Fm-3m ScSe(100) on I-4 ZnAl2Te4(100) by r2SCAN+rVV10 (remark: this method failed a lab check: work of separation) → interface separation energy 0.35 J/m²
cubic RuSi(100) with a monoclinic ZnSiO3(110) overlayer by r2SCAN+rVV10 → interface separation energy 1.34 J/m², shortest nearest-neighbor distance across the interface 1.75 Å, interfacial dipole energy 0.56 eV
Fm-3m LaS(100) on P21/c As2S3(010) by r2SCAN+rVV10 (remark: this method failed a lab check: work of separation) → interface separation energy 1.46 J/m²
orthorhombic CaAg(010) with a cubic HfRu(111) overlayer by r2SCAN+rVV10 → interface separation energy 2.59 J/m², shortest nearest-neighbor distance across the interface 2.70 Å, junction contact potential 1.47 eV
Rh(001)/delafossite-structured PtCoO2(11−20) interface by r2SCAN+rVV10 → work of interfacial separation per unit area 2.99 J/m², adhesion energy Wad (capped at twice the metal's surface energy) 2.99 J/m², contact angle 92 degrees, interface spacing 1.98 Å
CuAu(101)/Ta-terminated ε-Fe2N-structured Ta2N(10−11) interface by r2SCAN+rVV10 → work of interfacial separation per unit area 3.76 J/m², adhesion energy Wad (capped at twice the metal's surface energy) 2.81 J/m², contact angle 0 degrees, interface spacing 1.64 Å
Os(0001)/Ca-terminated orthorhombic perovskite-structured CaSnO3(010) interface by r2SCAN+rVV10 (remark: this method failed a lab check: a work of adhesion's change between two substrates) → work of interfacial separation per unit area 1.17 J/m², adhesion energy Wad (capped at twice the metal's surface energy) 1.17 J/m², contact angle 133 degrees
orthorhombic SiS2(010) with a tetragonal VNi3(001) overlayer by r2SCAN+rVV10 (remark: this method failed a lab check: work of separation) → interface separation energy 2.21 J/m²